Computed values

r²SCAN+rVV10 gives the reaction HCl(g) → HCl(surface, split or whole) on HCl-adsorbed α-quartz SiO$_2$(0001) (7.0 molecules/nm², initially bare with Si–O–Si termination) (surface unit cell of 1.44 nm²) (remark: not checked against measurements; a rebuilt layer, which a real surface needn't reach) a mean reaction energy (from zero up to this coverage) of -0.63 eV and a mean reaction energy (from 4.9 per nm² up to this coverage) of -0.22 eV. LAK ΔSCF on r²SCAN geometries gives a Zn atom (neighbours O at 1.87, 1.89 and 1.91 Å; nearest metal Ga at 2.98 Å; 2.7 Å from the defect) at an O vacancy (charge +2; the missing O was bonded to 1 In, 2 Ga and 1 Zn; nearest metals Ga at 2.2 Å, Ga at 2.2 Å, In at 2.3 Å, Zn at 2.7 Å and In at 3.3 Å) in amorphous InGaZnO4 (remark: not checked against measurements; a learned potential made the glass; without the cell's charged background, about 0.2 eV higher per unit of positive charge) a core-level Zn 2p binding-energy shift (relative to its element's mean in the defect-free film) of 0.66 eV. r²SCAN+rVV10 gives SiMe3(OEt) adsorbed on Mo(110), with half a layer of O in threefold hollows (2×1) (not dissociated, surface concentration 0.89E14 cm-2) (remark: at best metastable, as a reacted form is lower in r2SCAN+rVV10) a net Bader charge on the adsorbate of 0.02 e and a work function change on adsorption of -1.03 eV. DD-r²SCAN gives a gold-on-hafnium substitution in monoclinic HfO$_2$ (net magnetization 0 μB (q = +1), 1 μB (q = 0), metastable geometry for q = 0) (remark: one charge is never the lowest (negative U); the host also self-traps holes; such values missed their lab check) a vertical emission energy if radiative (hole capture at charge 0) of 0.72 eV and a vertical photoionization energy (hole release from charge +1) of 3.38 eV. DD-PBE0 on HSE06 geometries gives Fe on Zr's site in monoclinic ZrO2 (P21/c) (charge +1, spin 5/2, about C1 symmetry, nucleus: O with 1 Fe at 2.22 Å and 2 Zr at 2.25 to 2.28 Å, 2.22 Å from the atom with the most spin) an isotropic ¹⁷O hyperfine coupling a of -17.7 MHz, an axial ¹⁷O hyperfine coupling b (A∥ = a + 2b) of -24.0 MHz, a quadrupole coupling eQVzz/h of ¹⁷O of -14.4 MHz and a net spin on the atom (in its Voronoi cell) of 0.944 electrons. transition-state theory on r²SCAN+rVV10 predicts that tris(dimethylamino)silane adsorbed on a full inhibitor layer of aniline (bound by aniline → C6H6N* + ½ H2; 1.9 per nm²), less one molecule per cell, on pristine Ru(0001) (cell footprint 1.57 nm², gas pressure set to 10 Pa) (remark: not checked against measurements; with estimated vibrations) has a log10 of the equilibrium fractional coverage by the intact molecule, ignoring reactions (250 °C) of -3.6.